Computed values

Mo-on-Mo(110) thermal ALD (MoO$_{2}$(acac)2 → N$_{2}$O), doses: 10 Pa for 2 s then 100 Pa for 10 s, with 5 s purges, acac: acetylacetonate by a mean-field microkinetic model on optB88-vdW//rev-vdW-DF2 (worse than guessing on published processes) (remark: this model missed its lab check; the model has no sink for the precursor's carbon, so any that stays limits growth; saturation is unsure, as dense layers rebuild the surface; no growth of Mo, with solid C favoured; that may be false, as this functional puts deposition too far uphill) => net Mo gain per ALD cycle at a substrate temperature of 200 °C 0.00 atoms/nm², net Mo gain per ALD cycle at a substrate temperature of 300 °C 0.00 atoms/nm²
thermally activated (plasma-free) ALD of Mo$_{3}$Si on Mo$_{3}$Si(110) with Si termination, half-cycles in the order MoI$_{4}$, SiH$_{4}$, doses: 10 Pa for 2 s then 100 Pa for 10 s, with 5 s purges by a mean-field microkinetic model on r2SCAN+rVV10//rev-vdW-DF2 (worse than guessing on published processes) (remark: this model missed its lab check; growth from the precursor alone may be false; some by-products' volatility is assumed; unlimited, CVD-like growth from an endless supply of gas, off the film's composition, with solid MoI2 favoured) => net Mo gain per ALD cycle at a substrate temperature of 400 °C 340 atoms/nm², net Si gain per ALD cycle at a substrate temperature of 400 °C 690 atoms/nm²
thermal ALD of MoSi2 on Si-terminated tetragonal MoSi2(112) using Mo(CO)6, SiCl4 and H2 in sequence, doses: 10 Pa for 2 s then 100 Pa for 10 s then 100 Pa for 10 s, with 5 s purges by a mean-field microkinetic model on optB88-vdW//rev-vdW-DF2 (worse than guessing on published processes) (remark: this model missed its lab check; the model has no sink for the precursor's carbon, so any that stays limits growth; no growth of MoSi2; that may be false, as this functional puts deposition too far uphill; not yet steady) => net Mo gain per ALD cycle at a substrate temperature of 300 °C 0.017 atoms/nm², net Si gain per ALD cycle at a substrate temperature of 300 °C 0.00 atoms/nm², net Mo gain per ALD cycle at a substrate temperature of 400 °C 0.025 atoms/nm², net Si gain per ALD cycle at a substrate temperature of 400 °C 0.044 atoms/nm²